Relaxed structures from a DFT study of an O vacancy near the interface of SiO2 on GaN(1-100)

They can include metastable forms and reference structures, such as a clean host or a free molecule. Learned potentials proposed many of the starting structures, and made any amorphous part.

A periodic cell (Ga160H8N160O139Si70, charge +1, net moment 1 μB), relaxed in HSE06:
537
Lattice="12.7344 10.3688 0 -12.7344 10.3688 0 -0.7418 0.9081 25.2844" pbc="T T T"
N -1.84 4.704 0.428
N -1.844 15.086 0.397
Ga -1.832 2.732 0.605
N 4.564 4.838 0.633
Ga 1.39 8.056 0.595
N -1.883 9.897 0.649
N 10.851 9.896 0.643
N -11.27 10.03 0.616
N 1.461 10.049 0.602
Ga -1.83 13.104 0.584
N 4.579 15.213 0.644
Ga 1.399 18.408 0.624
Ga 1.401 2.794 0.692
N -5.016 4.612 0.707
N 1.392 4.747 0.674
Ga -1.801 7.941 0.659
Ga -4.993 8.024 0.702
Ga 7.728 8.02 0.704
Ga 1.406 13.174 0.701
N -5.031 14.985 0.693
N 1.399 15.125 0.682
Ga -1.808 18.311 0.666
Ga -8.177 8.063 0.821
Ga 4.545 8.058 0.805
N -8.112 10.017 0.836
N 4.62 10.015 0.831
Ga -8.145 13.249 0.81
Ga 4.594 13.254 0.813
N -5.036 9.995 0.905
N 7.694 9.989 0.91
Ga -5.006 13.07 0.941
Ga 7.731 13.067 0.949
Ga -0.214 0.24 1.506
Ga -0.251 5.429 1.478
Ga -0.216 10.616 1.5
Ga -3.403 15.735 1.541
Ga -0.253 15.795 1.472
N -0.226 2.188 1.577
Ga -3.395 5.367 1.555
Ga 2.961 5.483 1.6
N -3.389 7.316 1.631
N -0.181 7.382 1.587
N -0.228 12.567 1.573
Ga 2.972 15.851 1.609
N -3.398 17.684 1.626
N -0.188 17.749 1.589
Ga -6.558 5.429 1.664
Ga 6.161 5.427 1.654
N -6.569 7.373 1.694
N 2.912 7.426 1.669
N 6.151 7.369 1.688
Ga -3.387 10.588 1.724
Ga 9.343 10.584 1.728
Ga -9.745 10.651 1.704
Ga 2.985 10.655 1.697
N -3.33 12.534 1.718
N 9.403 12.526 1.73
N -9.756 12.601 1.687
N 2.984 12.606 1.692
N 2.925 17.792 1.684
Ga -6.585 10.64 1.842
Ga 6.143 10.638 1.843
N -6.623 12.579 1.834
N 6.114 12.577 1.839
N -0.231 15.157 3.349
Ga -0.224 2.824 3.419
N -3.385 4.775 3.424
N -0.23 4.787 3.353
N 2.969 4.811 3.437
Ga -0.201 8.01 3.425
N -0.206 9.975 3.375
Ga -0.226 13.194 3.417
N -3.388 15.146 3.412
N 2.974 15.179 3.444
Ga -0.203 18.375 3.429
N -0.207 20.339 3.377
Ga -3.363 2.822 3.526
Ga 2.966 2.855 3.507
Ga -9.789 8.024 3.513
Ga -6.571 8 3.532
Ga -3.382 7.973 3.47
Ga 2.939 8.026 3.501
Ga 6.154 7.998 3.526
Ga 9.347 7.97 3.468
N -3.382 9.932 3.524
N 9.351 9.928 3.525
N -9.766 9.982 3.507
N 2.965 9.983 3.501
Ga -3.362 13.192 3.517
Ga 2.968 13.223 3.511
N -6.584 15.171 3.493
N 6.157 15.171 3.501
N 6.147 9.948 3.612
N -6.584 9.95 3.612
Ga -6.585 13.222 3.609
Ga 6.15 13.221 3.613
Ga 1.351 5.429 4.344
Ga -1.79 15.787 4.345
Ga 1.352 15.796 4.343
N -1.773 2.179 4.411
N 1.356 2.205 4.379
Ga -4.963 5.422 4.398
Ga -1.788 5.42 4.351
Ga 4.545 5.442 4.403
N -8.19 7.387 4.43
N -4.967 7.366 4.426
N -1.775 7.37 4.389
N 1.355 7.381 4.414
N 4.536 7.387 4.425
N 7.76 7.365 4.419
Ga -11.381 10.617 4.374
Ga -1.771 10.592 4.382
Ga 1.352 10.618 4.373
Ga 10.962 10.591 4.382
N -4.958 12.557 4.445
N -1.774 12.55 4.409
N 1.355 12.575 4.38
N 7.776 12.554 4.449
Ga -4.967 15.789 4.389
Ga 4.551 15.81 4.409
N -1.779 17.736 4.386
N 1.356 17.747 4.414
Ga -8.191 10.616 4.462
Ga -4.962 10.597 4.456
Ga 4.539 10.615 4.461
Ga 7.769 10.595 4.455
N -8.197 12.571 4.457
N 4.538 12.57 4.462
Ga -1.793 2.828 6.236
Ga 1.363 2.834 6.218
N -4.97 4.783 6.238
N -1.796 4.784 6.202
N 1.363 4.79 6.194
N 4.558 4.793 6.24
Ga -1.777 8.006 6.234
N -11.364 9.97 6.213
N -1.782 9.961 6.223
N 1.369 9.972 6.214
N 10.952 9.959 6.221
Ga -1.793 13.195 6.236
Ga 1.364 13.201 6.22
N -4.973 15.151 6.229
N -1.796 15.152 6.197
N 1.367 15.158 6.194
N 4.563 15.162 6.245
Ga -1.779 18.373 6.231
Ga -8.184 8.015 6.271
Ga -4.972 8.007 6.263
Ga 1.371 8.016 6.251
Ga 4.545 8.014 6.267
Ga 7.757 8.005 6.256
N -8.185 9.965 6.276
N -4.973 9.959 6.277
N 4.546 9.965 6.276
N 7.759 9.957 6.275
Ga -8.181 13.208 6.274
Ga -4.966 13.197 6.27
Ga 4.554 13.207 6.278
Ga 7.767 13.197 6.272
Ga 1.373 18.383 6.251
Ga -0.217 5.424 7.15
Ga 2.95 5.429 7.139
N -9.784 12.561 7.144
N 2.951 12.561 7.149
Ga -6.57 15.791 7.15
Ga -3.377 15.784 7.149
Ga -0.215 15.79 7.144
Ga 2.955 15.796 7.14
N -0.214 2.188 7.152
Ga -3.375 5.418 7.158
N -6.582 7.374 7.172
N -3.365 7.369 7.16
N -0.198 7.376 7.205
N 2.952 7.382 7.202
N 6.148 7.373 7.165
Ga -9.784 10.606 7.16
Ga -6.581 10.603 7.164
Ga -3.369 10.6 7.158
Ga -0.206 10.601 7.157
Ga 2.948 10.606 7.163
Ga 6.151 10.602 7.162
Ga 9.363 10.6 7.152
N -6.571 12.561 7.163
N -3.376 12.557 7.181
N -0.214 12.557 7.155
N 6.164 12.56 7.166
N 9.358 12.557 7.18
Ga 6.169 15.792 7.158
N -3.369 17.736 7.151
N -0.198 17.743 7.198
N 2.955 17.749 7.201
Ga -0.205 20.97 7.153
Ga -0.223 2.832 8.975
N -3.379 4.779 9.002
N -0.222 4.789 8.994
N 2.952 4.79 8.973
Ga -6.585 8.009 9.01
Ga -3.36 8.01 8.99
Ga 6.144 8.009 9.003
N -9.773 9.964 8.988
N -6.585 9.959 8.986
N -3.378 9.965 8.989
N -0.203 9.96 8.99
N 2.957 9.965 8.992
N 6.147 9.959 8.984
N 9.354 9.964 8.983
Ga -9.774 13.201 8.964
Ga -6.568 13.202 8.991
Ga -3.39 13.195 9.02
Ga -0.221 13.198 8.98
Ga 2.963 13.199 8.97
Ga 6.168 13.203 8.993
Ga 9.343 13.198 9.016
N -3.38 15.146 8.993
N -6.565 15.156 8.991
N -0.216 15.155 8.988
N 2.963 15.157 8.974
N 6.176 15.156 8.999
Ga -3.363 18.378 8.979
Ga -0.177 18.379 9.047
N -0.202 20.328 8.984
Ga -0.18 8.011 9.057
Ga 2.957 8.019 9.057
Ga 2.963 18.387 9.055
N -1.8 2.195 9.931
N 1.369 2.173 9.854
Ga -4.961 5.399 9.944
Ga 1.368 5.449 9.91
Ga 4.557 5.433 9.873
N -4.963 7.351 9.866
N 7.767 7.351 9.857
Ga -11.351 10.577 9.924
Ga -8.18 10.586 9.906
Ga -4.992 10.615 9.876
Ga -1.787 10.601 9.908
Ga 1.379 10.575 9.934
Ga 4.552 10.586 9.906
Ga 7.741 10.616 9.869
Ga 10.947 10.604 9.894
N -8.17 12.548 9.864
N 1.372 12.541 9.864
N 4.569 12.547 9.87
N -1.798 12.562 9.94
N 7.743 12.572 9.949
Ga -4.966 15.767 9.929
Ga -1.802 15.774 9.94
Ga 1.377 15.816 9.902
Ga 4.565 15.801 9.882
N -1.779 17.728 9.938
Ga -1.805 5.407 9.957
N -8.18 7.383 9.983
N -1.778 7.361 9.956
N 4.552 7.383 9.978
N -4.993 12.572 9.951
N 1.402 7.394 10.081
N 1.405 17.761 10.07
Ga 1.374 2.866 11.629
Ga 7.778 8.026 11.639
Ga 1.383 13.234 11.639
N 1.357 4.828 11.722
N 4.558 4.796 11.678
Ga -4.951 8.02 11.651
N -11.341 9.926 11.746
N -1.784 9.944 11.723
N 4.534 9.949 11.727
N 10.949 9.946 11.707
N -8.197 9.951 11.727
N -5.006 9.967 11.676
N 7.728 9.969 11.669
Ga -8.186 13.207 11.661
Ga 4.56 13.206 11.668
N 1.372 15.197 11.713
N 4.574 15.162 11.689
Ga -1.797 2.841 11.763
N -4.94 4.764 11.809
N -1.83 4.788 11.815
Ga -8.148 8.015 11.845
Ga -1.774 7.994 11.778
Ga 4.58 8.014 11.84
N 1.384 9.926 11.758
Ga -5.021 13.194 11.811
Ga -1.791 13.211 11.774
Ga 7.719 13.192 11.808
N -4.947 15.138 11.793
N -1.823 15.16 11.796
Ga -1.772 18.37 11.752
Ga 1.411 8.006 12.01
Ga 1.423 18.377 11.994
N -9.792 12.591 12.514
N 2.957 12.59 12.521
N -0.169 2.137 12.594
N -6.474 7.32 12.614
N 6.257 7.326 12.609
Ga -3.404 10.573 12.592
Ga 9.332 10.57 12.584
N -3.395 12.508 12.637
N -0.161 12.516 12.617
N 9.341 12.503 12.631
Ga -6.587 15.737 12.646
N -3.403 17.786 12.64
Ga 2.983 5.4 12.657
N -3.405 7.398 12.663
Ga -6.596 10.538 12.662
Ga -0.203 10.545 12.688
Ga 6.14 10.531 12.654
Ga -9.771 10.609 12.71
Ga 2.961 10.609 12.71
N -6.65 12.503 12.718
N 6.102 12.492 12.725
Ga -0.206 15.739 12.73
Ga 6.156 15.729 12.668
Ga 2.991 15.77 12.656
Ga -0.199 20.908 12.659
Ga -3.39 5.414 12.841
Ga -0.214 5.355 12.76
Ga -3.389 15.805 12.792
N -0.236 7.315 12.915
N -0.234 17.695 12.879
N 3.11 7.36 13.102
N 3.113 17.729 13.103
H -3.365 12.779 13.619
H 9.373 12.783 13.61
Si 0.01 2.732 14.227
O 2.844 4.438 14.158
Si 6.389 7.963 14.249
O -6.623 9.529 14.184
O 6.12 9.534 14.185
O -3.552 9.76 14.188
O 9.191 9.764 14.187
H -9.855 10.276 14.192
H 2.87 10.288 14.193
Si 0.048 13.149 14.24
Si -9.865 13.221 14.155
Si 2.908 13.219 14.163
O -0.156 14.73 14.239
O 6.035 14.742 14.2
O -6.767 14.771 14.175
O 2.914 14.803 14.156
Si -3.494 18.538 14.243
O -0.235 19.994 14.241
O -0.232 4.308 14.258
Si -6.345 7.96 14.253
Si -3.505 8.169 14.26
O -0.25 9.62 14.264
Si -7 13.201 14.318
Si 5.776 13.176 14.33
Si -0.583 8.079 14.512
Si -0.565 18.452 14.473
O -3.302 4.942 14.63
O -3.283 15.421 14.576
O 1.48 2.281 14.769
O -8.484 12.722 14.812
O 1.513 12.672 14.78
O 4.289 12.707 14.822
O -7.505 7.074 14.945
Si 3.644 7.487 14.87
O -4.893 7.593 14.895
O 7.849 7.603 14.884
O -2.121 7.728 14.945
Si 3.653 17.844 14.876
O -2.1 18.114 14.929
O -1.139 1.874 15.001
O 5.222 7.093 14.951
O -1.102 12.371 15.064
O -6.091 12.517 15.428
O 6.687 12.47 15.45
O 3.682 8.934 15.648
O -9.037 8.909 15.677
O 0.242 17.795 15.7
O 2.865 6.467 15.846
O 0.184 7.421 15.763
O 2.897 16.8 15.844
Si -3.406 15.126 16.145
Si -3.377 4.626 16.2
O -4.842 14.502 16.488
Si -1.413 2.166 16.552
Si -1.363 12.765 16.602
O -2.323 14.034 16.641
O 7.922 14.391 16.619
O -2.389 3.412 16.657
Si -5.481 13.075 16.805
Si 7.178 13.011 16.877
O -4.49 11.863 17.115
O 0.01 2.502 17.198
Si 3.864 9.214 17.243
O -3.253 16.341 17.215
O -3.102 5.788 17.284
Si -8.806 9.165 17.276
O 0.052 13.165 17.256
Si 0.173 17.977 17.311
Si 0.099 7.619 17.378
O 10.641 11.266 17.358
O -1.949 11.503 17.413
O 8.036 11.704 17.372
Si 2.799 6.464 17.474
Si 2.841 16.788 17.47
O 0.364 9.198 17.612
O 2.754 10.338 17.594
O 0.413 19.555 17.586
O -9.918 10.286 17.654
O 1.261 6.638 17.939
O 3.638 7.769 17.947
O 1.301 16.993 17.908
O -9.043 7.707 17.958
O -7.426 9.656 17.987
O 5.248 9.72 17.963
O 6.148 13.338 18.05
O -6.451 13.338 18.051
O -1.191 17.609 18.056
O 3.446 5.165 18.175
O -1.257 7.283 18.159
Si 9.312 11.414 18.238
Si -3.375 11.476 18.171
O 3.425 15.465 18.18
Si -11.262 9.986 18.496
Si 1.421 10.046 18.47
Si -2.615 17.049 18.496
Si -2.609 6.541 18.621
Si 0.463 2.474 18.741
O -3.655 10.026 18.738
Si 0.402 12.936 18.812
O -3.609 18.33 18.802
O 1.665 3.471 18.942
O -3.789 7.524 19.112
O -11.88 11.332 19.112
O 0.808 11.4 19.055
O 1.577 13.921 19.188
Si 3.086 4.069 19.317
O -3.386 12.61 19.326
O 4.063 13.186 19.443
O -8.573 13.253 19.417
Si 3.055 14.436 19.383
Si 5.588 9.936 19.545
O 9.438 12.415 19.469
Si -6.992 12.968 19.515
Si 5.65 12.987 19.538
O -0.789 2.998 19.609
Si -7.085 9.882 19.583
O 1.874 9.086 19.66
Si 8.614 9.11 19.75
O -0.856 13.357 19.709
O 1.86 19.367 19.684
Si -4.151 8.932 19.799
O -6.702 11.426 19.833
O 7.03 9.171 19.877
O 5.986 11.454 19.863
O -2.462 16.242 19.898
O -2.282 5.643 19.952
O -5.762 9.033 20.012
Si -2.022 2.423 20.444
Si -2.203 12.837 20.406
O 4.361 9.525 20.515
O -8.399 9.586 20.505
O -6.308 13.822 20.715
O 6.362 13.844 20.711
O 2.989 4.707 20.792
Si -9.784 8.798 20.839
Si 2.918 8.803 20.832
O 3.131 15.091 20.841
O 3.26 7.251 20.918
O 3.346 17.631 20.927
O 9.532 9.376 21.023
O -1.887 11.394 21.022
O 11.186 11.378 21.008
O -4.662 15.847 21.12
O -4.549 5.311 21.16
O 5.378 5.788 21.223
O -3.281 9.149 21.163
O 5.496 16.23 21.247
Si -2.946 5.11 21.334
Si -3.059 15.595 21.274
O -2.715 14.02 21.374
O -2.575 3.527 21.454
Si 3.783 5.884 21.532
Si -6.09 15.194 21.532
Si 6.697 15.185 21.551
Si 3.899 16.289 21.556
O -0.661 9.07 21.737
Si -2.02 9.974 21.784
O -0.638 19.349 21.797
Si -1.877 20.388 21.797
O -10.637 9.175 22.149
O 2.07 9.213 22.129
O -2.376 5.766 22.726
O -2.444 16.23 22.661
Si 0.586 9.348 22.775
Si 0.632 19.642 22.819
O 3.417 5.799 23.115
O 0.313 10.928 23.113
O -6.02 15.062 23.148
O 3.492 16.185 23.125
O -12.417 10.847 23.151
O 6.712 15.054 23.169
O -2.215 10.412 23.319
O 10.504 10.466 23.28
O 8.203 11.041 23.834
O -4.524 11.056 23.831
O -7.309 11.081 23.896
O 5.424 11.082 23.893
O -10.108 11.267 23.86
O 2.627 11.28 23.856
O -4.457 6.602 23.951
O -4.487 17.003 23.958
Si -2.853 6.466 24.123
O -7.095 6.82 24.144
O 5.601 6.797 24.106
O 0.549 8.478 24.129
Si -2.88 16.869 24.101
O 0.586 18.775 24.169
Si -5.828 5.856 24.265
Si -2.989 11.406 24.291
Si 9.729 11.418 24.298
Si -11.638 11.654 24.286
Si 1.097 11.686 24.271
Si -5.849 16.228 24.251
O -2.661 2.61 24.367
O 0.769 2.842 24.374
Si 4.013 6.617 24.369
O -2.289 7.921 24.384
O -2.639 12.969 24.357
O 0.796 13.248 24.378
Si 4.05 17.002 24.39
O -2.316 18.327 24.368
O -9.24 8.113 24.536
O 3.47 8.1 24.523
H -5.688 8.735 24.472
H 7.002 8.731 24.473
Si -5.875 11.548 24.549
Si -8.704 11.676 24.513
Si 4.029 11.681 24.513
Si 6.854 11.542 24.556
O -8.665 13.269 24.551
O 4.083 13.273 24.557
O -5.791 13.121 24.659
O 6.956 13.113 24.668
H 0.683 5.988 24.992
H 0.695 16.366 25.001
